{"compound": "free-standing (1̄11) slab of monoclinic (P21/c) ZrO₂ with 6 cation layers", "system": "bare, 1 Sn_Zr per 44 Å² cell, dopants in the second cation layer", "method": "one-shot HSE06 on r²SCAN+rVV10 orbitals and geometries", "remark": "the same calculation in r2SCAN+rVV10 missed its lab check", "segregation energy from the film's middle (negative if favorable) [eV per Sn]": -0.069}